First-principles data

| crystal | space group | system | functional | remark | result |
|---|---|---|---|---|---|
| α-quartz SiO2(0001) with a geminal silanol density of 9.7 nm⁻² | - | etch step (*O)2Si(OH)2 + HCOOH(g) → (*O)Si(OCHO)(OH)2 + *OH (HCOOH breaking the Si-O back bond), 1.44 nm² supercell | rev-vdW-DF2//r²SCAN+rVV10 | not checked against measurements | energy of adsorption before reaction (negative = favourable) -0.57 eV; relative energy of the product (separated reactants = 0) 1.20 eV; ΔE_rxn (separated reactants → product, best site found) 0.27 eV |
| monoclinic InGaZnO4 (IGZO) | P2/m | sulfur substituting for oxygen (S_{O}), Ga and Zn ordered in rows, charge +3, spin 1/2, on the O site with 3 In and 1 Zn at a mean 2.12 Å, about C1 symmetry, nucleus: O with 1 S at 1.63 Å, 1 Ga at 1.98 Å and 1 Zn at 2.19 Å, 1.63 Å from the atom with the most spin | HSE | this charge is never the stable one | isotropic hyperfine interaction with the oxygen-17 nucleus -8.78 MHz; ¹⁷O dipolar hyperfine coupling T (A∥ = a_iso + 2T) -13.9 MHz; ¹⁷O quadrupolar coupling constant CQ -10.1 MHz; nuclear quadrupole coupling asymmetry η 0.23; Voronoi spin population of the atom 0.071 electrons; s-projected spin magnetization within the atom's PAW sphere 0.001 electrons |
| 6-atom Co cluster on CH3-covered Si(111) with full coverage of one CH3 on each top-layer Si atom | - | - | r²SCAN+rVV10 | this method missed its lab check; reactions weren't searched for, so a lower one may exist | relative energy of the surface-bond-cleaving geometry versus the lowest-lying intact geometry -5.28 eV |
| clean (0001) facet of Ru | - | reaction Hf(NEtMe)4 → Hf(NEtMe)3* + NEtMe* (Hf(NEtMe)4 = tetrakis(ethylmethylamido)hafnium) at a full inhibitor layer of bis(dimethylamino)dimethylsilane (bound by SiMe2(NMe2)2 → SiC6H17N2* + ½ H2; 1.9 per nm²), 1.57 nm² surface unit cell | r²SCAN+rVV10 | not checked against measurements; an unconfirmed saddle; the inhibitors move aside, over an unknown barrier | transition-state energy relative to the separated reactants 2.38 eV; activation energy from the adsorbed state 3.21 eV; increase in TS energy caused by the inhibitor, relative to the uninhibited surface, each at its best site 5.47 eV |